Relaxed structures from a DFT study of an adlayer of BH on Ir(100)

They can include metastable forms and reference structures, such as a clean host or a free molecule. Learned potentials proposed many of the starting structures, and made any amorphous part.

A slab (B28H28Ir80), relaxed in rev-vdW-DF2 with the first 48 atoms held:
136
Lattice="10.9144 0 0 0 10.9144 0 0 0 25" pbc="T T F"
Ir 0 0 6
Ir 2.729 0 6
Ir 5.457 0 6
Ir 8.186 0 6
Ir 0 2.729 6
Ir 2.729 2.729 6
Ir 5.457 2.729 6
Ir 8.186 2.729 6
Ir 0 5.457 6
Ir 2.729 5.457 6
Ir 5.457 5.457 6
Ir 8.186 5.457 6
Ir 0 8.186 6
Ir 2.729 8.186 6
Ir 5.457 8.186 6
Ir 8.186 8.186 6
Ir 1.364 1.364 7.929
Ir 4.093 1.364 7.929
Ir 6.822 1.364 7.929
Ir 9.55 1.364 7.929
Ir 1.364 4.093 7.929
Ir 4.093 4.093 7.929
Ir 6.822 4.093 7.929
Ir 9.55 4.093 7.929
Ir 1.364 6.822 7.929
Ir 4.093 6.822 7.929
Ir 6.822 6.822 7.929
Ir 9.55 6.822 7.929
Ir 1.364 9.55 7.929
Ir 4.093 9.55 7.929
Ir 6.822 9.55 7.929
Ir 9.55 9.55 7.929
Ir 0 0 9.859
Ir 2.729 0 9.859
Ir 5.457 0 9.859
Ir 8.186 0 9.859
Ir 0 2.729 9.859
Ir 2.729 2.729 9.859
Ir 5.457 2.729 9.859
Ir 8.186 2.729 9.859
Ir 0 5.457 9.859
Ir 2.729 5.457 9.859
Ir 5.457 5.457 9.859
Ir 8.186 5.457 9.859
Ir 0 8.186 9.859
Ir 2.729 8.186 9.859
Ir 5.457 8.186 9.859
Ir 8.186 8.186 9.859
Ir 4.07 1.329 11.71
Ir 6.843 1.333 11.731
Ir 4.07 4.107 11.699
Ir 6.859 4.085 11.707
Ir 1.329 1.351 11.759
Ir 9.533 1.381 11.782
Ir 1.356 4.105 11.753
Ir 9.553 4.103 11.769
Ir 1.391 6.838 11.769
Ir 4.075 6.821 11.759
Ir 6.848 6.826 11.756
Ir 9.572 6.833 11.768
Ir 4.093 9.538 11.786
Ir 6.823 9.548 11.802
Ir 1.371 9.56 11.762
Ir 9.546 9.572 11.784
Ir 5.427 2.708 13.583
Ir 2.743 2.708 13.699
Ir 5.494 5.373 13.672
Ir 0.076 8.24 13.801
Ir 10.847 0.058 13.903
Ir 10.894 2.797 13.939
Ir 0.041 5.483 13.895
Ir 8.191 8.226 13.885
Ir 5.417 10.848 13.933
Ir 8.153 0.016 14.049
Ir 8.108 2.757 14.01
Ir 2.806 5.355 14.038
Ir 8.215 5.448 13.966
Ir 2.761 8.129 14.035
Ir 5.483 8.136 13.956
Ir 2.68 10.876 13.956
B 4.094 1.439 14.727
B 9.575 6.917 14.739
B 6.641 1.413 14.806
B 1.37 1.46 14.761
B 6.628 4.059 14.829
B 6.815 6.741 14.808
B 1.334 6.823 14.825
B 9.526 1.45 14.929
B 4.204 3.944 14.899
B 9.601 4.134 14.935
B 4.252 6.637 14.874
B 4.089 9.495 14.909
B 1.372 4.034 15.031
B 6.838 9.525 15.027
B 1.564 9.512 15.403
B 9.619 9.901 15.481
B 5.318 0.778 15.919
B 9.077 8.19 15.886
B 1.948 0.327 15.991
H 4.299 1.62 16.041
B 0.729 5.641 16.045
H 9.602 6.976 16.04
B 5.559 7.321 15.982
B 10.866 8.819 15.998
B 8.562 0.391 16.118
H 1.448 1.559 16.054
H 6.294 1.611 16.101
H 4.349 3.809 16.085
H 6.269 3.91 16.086
H 6.635 6.572 16.133
H 1.334 6.816 16.122
B 3.048 8.584 16.127
B 0.336 10.464 16.109
H 9.47 1.391 16.248
H 2.003 3.527 16.198
B 7.511 3.492 16.237
H 9.707 4.204 16.22
B 8.501 4.804 16.185
H 4.591 6.434 16.167
H 4.041 9.47 16.238
H 6.813 9.524 16.215
B 2.176 4.792 16.279
H 2.187 9.265 16.689
H 9.144 10.348 16.699
H 5.271 0.135 16.928
H 10.824 5.774 16.908
H 3.242 7.74 16.95
H 8.417 8.139 16.894
H 2.663 0.408 16.954
H 7.775 0.646 16.974
H 8.631 5.675 16.997
H 5.556 7.985 16.971
H 0.136 8.147 16.982
H 7.385 2.698 17.12
H 0.133 0.103 17.165
H 2.838 4.978 17.25

A slab (B28H28Ir80), relaxed in rev-vdW-DF2 with the first 48 atoms held:
136
Lattice="10.9144 0 0 0 10.9144 0 0 0 25" pbc="T T F"
Ir 0 0 6
Ir 2.729 0 6
Ir 5.457 0 6
Ir 8.186 0 6
Ir 0 2.729 6
Ir 2.729 2.729 6
Ir 5.457 2.729 6
Ir 8.186 2.729 6
Ir 0 5.457 6
Ir 2.729 5.457 6
Ir 5.457 5.457 6
Ir 8.186 5.457 6
Ir 0 8.186 6
Ir 2.729 8.186 6
Ir 5.457 8.186 6
Ir 8.186 8.186 6
Ir 1.364 1.364 7.929
Ir 4.093 1.364 7.929
Ir 6.822 1.364 7.929
Ir 9.55 1.364 7.929
Ir 1.364 4.093 7.929
Ir 4.093 4.093 7.929
Ir 6.822 4.093 7.929
Ir 9.55 4.093 7.929
Ir 1.364 6.822 7.929
Ir 4.093 6.822 7.929
Ir 6.822 6.822 7.929
Ir 9.55 6.822 7.929
Ir 1.364 9.55 7.929
Ir 4.093 9.55 7.929
Ir 6.822 9.55 7.929
Ir 9.55 9.55 7.929
Ir 0 0 9.859
Ir 2.729 0 9.859
Ir 5.457 0 9.859
Ir 8.186 0 9.859
Ir 0 2.729 9.859
Ir 2.729 2.729 9.859
Ir 5.457 2.729 9.859
Ir 8.186 2.729 9.859
Ir 0 5.457 9.859
Ir 2.729 5.457 9.859
Ir 5.457 5.457 9.859
Ir 8.186 5.457 9.859
Ir 0 8.186 9.859
Ir 2.729 8.186 9.859
Ir 5.457 8.186 9.859
Ir 8.186 8.186 9.859
Ir 4.067 1.339 11.724
Ir 6.832 1.342 11.74
Ir 1.361 4.092 11.735
Ir 4.062 4.11 11.712
Ir 6.852 4.085 11.712
Ir 9.538 4.085 11.745
Ir 1.337 1.347 11.767
Ir 9.53 1.373 11.775
Ir 1.399 6.846 11.755
Ir 4.08 6.834 11.754
Ir 6.852 6.832 11.758
Ir 9.563 6.835 11.755
Ir 4.094 9.546 11.796
Ir 6.825 9.548 11.809
Ir 1.376 9.559 11.771
Ir 9.548 9.562 11.783
Ir 5.408 2.74 13.623
Ir 0.033 5.439 13.728
Ir 5.498 5.396 13.672
Ir 2.715 2.754 13.788
Ir 0.082 8.179 13.791
Ir 10.844 0.009 13.906
Ir 10.856 2.76 13.895
Ir 5.412 10.877 13.95
Ir 8.136 0.028 13.988
Ir 8.104 2.764 14.025
Ir 2.799 5.424 13.977
Ir 8.225 5.446 13.97
Ir 5.503 8.163 13.96
Ir 8.234 8.228 13.952
Ir 2.682 10.907 13.985
Ir 2.756 8.169 14.094
B 9.623 6.844 14.745
B 6.645 1.43 14.817
B 1.334 1.456 14.777
B 4.091 1.469 14.77
B 6.627 4.065 14.84
B 6.834 6.749 14.814
B 1.315 6.764 14.805
B 9.516 1.406 14.91
B 4.159 3.994 14.931
B 9.661 4.163 14.915
B 4.267 6.673 14.855
B 4.116 9.519 14.933
B 1.313 3.962 14.993
B 6.854 9.539 15.028
B 9.645 9.757 15.376
B 1.665 9.538 15.508
B 1.78 5.393 15.806
B 5.335 0.799 15.943
B 9.14 8.11 15.935
B 1.935 0.365 16.024
H 9.696 6.897 16.038
B 5.575 7.33 15.98
B 0.044 8.752 15.981
B 8.57 0.316 16.065
H 1.373 1.563 16.071
H 4.314 1.638 16.081
H 6.32 1.625 16.12
H 4.268 3.97 16.132
H 6.381 4.005 16.122
H 1.189 6.54 16.128
H 6.639 6.567 16.135
B 0.356 10.418 16.105
H 9.49 1.308 16.222
B 7.622 3.503 16.219
H 9.869 4.302 16.192
B 8.63 4.808 16.216
H 4.588 6.453 16.15
B 3.097 8.611 16.178
H 6.844 9.539 16.218
H 4.105 9.482 16.265
H 9.135 10.236 16.591
H 2.275 9.341 16.763
H 5.299 0.149 16.948
H 7.799 0.582 16.935
B 1.467 4.122 16.868
H 0.259 8.05 16.944
H 2.643 0.499 16.987
H 2.332 5.161 17.016
H 3.272 7.775 17.012
H 5.576 7.985 16.976
H 8.513 8.059 16.962
H 7.472 2.685 17.082
H 2.222 3.226 17.12
H 8.764 5.658 17.05
H 0.067 0.005 17.166
H 0.531 4.314 17.599

A slab (B28H28Ir80), relaxed in rev-vdW-DF2 with the first 48 atoms held:
136
Lattice="10.9144 0 0 0 10.9144 0 0 0 25" pbc="T T F"
Ir 0 0 6
Ir 2.729 0 6
Ir 5.457 0 6
Ir 8.186 0 6
Ir 0 2.729 6
Ir 2.729 2.729 6
Ir 5.457 2.729 6
Ir 8.186 2.729 6
Ir 0 5.457 6
Ir 2.729 5.457 6
Ir 5.457 5.457 6
Ir 8.186 5.457 6
Ir 0 8.186 6
Ir 2.729 8.186 6
Ir 5.457 8.186 6
Ir 8.186 8.186 6
Ir 1.364 1.364 7.929
Ir 4.093 1.364 7.929
Ir 6.822 1.364 7.929
Ir 9.55 1.364 7.929
Ir 1.364 4.093 7.929
Ir 4.093 4.093 7.929
Ir 6.822 4.093 7.929
Ir 9.55 4.093 7.929
Ir 1.364 6.822 7.929
Ir 4.093 6.822 7.929
Ir 6.822 6.822 7.929
Ir 9.55 6.822 7.929
Ir 1.364 9.55 7.929
Ir 4.093 9.55 7.929
Ir 6.822 9.55 7.929
Ir 9.55 9.55 7.929
Ir 0 0 9.859
Ir 2.729 0 9.859
Ir 5.457 0 9.859
Ir 8.186 0 9.859
Ir 0 2.729 9.859
Ir 2.729 2.729 9.859
Ir 5.457 2.729 9.859
Ir 8.186 2.729 9.859
Ir 0 5.457 9.859
Ir 2.729 5.457 9.859
Ir 5.457 5.457 9.859
Ir 8.186 5.457 9.859
Ir 0 8.186 9.859
Ir 2.729 8.186 9.859
Ir 5.457 8.186 9.859
Ir 8.186 8.186 9.859
Ir 6.844 1.354 11.738
Ir 6.848 4.105 11.733
Ir 6.818 6.808 11.702
Ir 9.585 6.793 11.724
Ir 4.091 9.565 11.739
Ir 6.802 9.569 11.729
Ir 9.582 9.563 11.731
Ir 4.053 1.327 11.774
Ir 1.378 1.372 11.802
Ir 9.546 1.376 11.781
Ir 1.353 4.108 11.791
Ir 4.058 4.089 11.764
Ir 9.532 4.097 11.787
Ir 1.359 6.805 11.774
Ir 4.08 6.818 11.754
Ir 1.371 9.544 11.751
Ir 5.485 2.687 13.602
Ir 8.221 8.158 13.591
Ir 0.02 0.004 13.814
Ir 0.053 2.849 13.792
Ir 5.435 5.449 13.803
Ir 5.502 8.193 13.804
Ir 2.742 8.301 13.786
Ir 2.803 2.668 13.947
Ir 5.482 10.91 13.871
Ir 8.22 0.018 13.995
Ir 8.258 5.416 13.966
Ir 2.74 5.526 13.956
Ir 10.895 8.118 13.987
Ir 8.188 2.717 14.093
Ir 2.773 0.01 14.384
B 6.63 4.062 14.747
B 6.86 6.837 14.662
B 6.879 9.471 14.75
B 6.689 1.399 14.825
Ir 0.082 5.459 14.799
B 4.128 6.901 14.77
B 9.493 9.477 14.78
B 1.186 1.438 14.921
B 1.234 9.558 14.861
B 4.301 1.539 15.031
B 9.518 3.974 15.018
B 9.367 6.915 14.96
B 1.626 7.011 14.958
B 3.562 4.112 15.3
B 9.197 1.386 15.421
B 3.458 9.259 15.587
B 0.786 3.661 15.684
B 4.666 10.524 15.723
B 5.346 4.764 15.837
B 10.653 0.746 15.88
B 4.762 8.204 15.851
B 2.127 4.864 15.989
B 7.986 6.238 15.964
H 6.945 7.016 16.016
B 0.279 7.233 15.977
B 8.154 9.998 15.957
B 7.688 2.172 16.147
B 2.369 3.177 16.085
H 6.357 3.977 16.074
H 4.141 6.996 16.068
H 7.119 9.189 16.053
H 9.239 9.255 16.102
H 0.826 1.414 16.218
H 6.64 1.375 16.167
H 4.472 1.707 16.213
H 4.494 3.865 16.216
H 8.895 7.147 16.225
H 1.627 7.329 16.224
H 1.036 9.492 16.193
B 2.137 10.164 16.341
H 9.256 3.788 16.35
H 8.564 1.414 16.648
B 10.339 4.427 16.577
H 2.823 9.131 16.748
H 0.157 3.366 16.831
H 5.411 5.512 16.775
H 5.468 8.156 16.83
H 5.059 10.694 16.848
H 10.673 10.867 16.791
H 7.921 5.558 16.944
H 7.497 2.958 17.032
H 2.181 5.491 17.016
H 8.099 10.55 17.017
H 2.596 2.534 17.073
H 10.822 7.569 17.066
H 2.033 10.848 17.311
H 10.192 4.977 17.627
